Task: estimate the rev-vdW-DF2 result for VTi3C4 (#139).
Answer: density of states within about 0.2 eV of the Fermi level 0.326 states/eV per atom

Q: What does HISS give for La4SnSe3 (#139) (+1.6% uniaxial deformation along [100])?
A: The density of states within about 0.2 eV of the Fermi level is 0.334 states/eV per atom, the energy relative to the unstrained cell is 3.523 meV/atom and the uniaxial stress, positive in tension is 2.285 GPa.

Task: estimate the DFT-PBEsol result for CePdP (#194).
Answer: density of states within about 0.2 eV of the Fermi level 2.705 states/eV per atom, spin polarisation near the Fermi level 75.23 % and largest spin moment on one atom 0.733 μB

Task: estimate the DFT-PBEsol result for W3MoC2Si2 (#156).
Answer: density of states within about 0.2 eV of the Fermi level 0.533 states/eV per atom, shear modulus (Hill average) 95.55 GPa, Young's modulus (Hill average) 255.0 GPa, elastic constant C11 345.2 GPa, elastic constant C12 168.5 GPa and elastic constant C13 233.4 GPa

Task: estimate the MS0 result for BaAs3 (#12).
Answer: density of states within about 0.2 eV of the Fermi level 0.036 states/eV per atom

Q: What does DFT-PBEsol give for Sn3Ge5 (#8) (biaxially strained by +3% in the (001) plane, cell otherwise fixed)?
A: The density of states within about 0.2 eV of the Fermi level is 0.089 states/eV per atom, the energy relative to the unstrained cell is 18.47 meV/atom and the mean in-plane stress, positive in tension is 3.395 GPa.

Task: estimate the DFT (LDA) result for ScHfPtPd (F-43m).
Answer: density of states within about 0.2 eV of the Fermi level 0.834 states/eV per atom and mean Fermi velocity 4.786 10⁵ m/s

Task: estimate the N12 result for LuPdSi (#194) (remark: doubtful).
Answer: density of states within about 0.2 eV of the Fermi level 0.536 states/eV per atom

Q: What does BEEF-vdW give for WIr2Cu (#139)?
A: The density of states within about 0.2 eV of the Fermi level is 0.445 states/eV per atom and the mean Fermi velocity is 5.760 10⁵ m/s.

Q: What does TM give for NbZr2CN2 (#44)?
A: The density of states within about 0.2 eV of the Fermi level is 0.331 states/eV per atom.

Task: estimate the DFT-PBEsol result for SrPdAg4 (#187) (biaxially strained by -3% in the (10-10) plane, cell otherwise fixed).
Answer: density of states within about 0.2 eV of the Fermi level 0.271 states/eV per atom, energy relative to the unstrained cell 26.93 meV/atom and mean in-plane stress, positive in tension -7.736 GPa

Q: What does HISS give for LaCd2SnGe (#107)?
A: The density of states within about 0.2 eV of the Fermi level is 0.272 states/eV per atom.